| Compound | Symmetry | Functional | Volume [Å³ per atom] |
|---|---|---|---|
| TiPd2Zn | I4/mmm, tetragonal | PET-OMat-S (machine-learned potential) | 15 |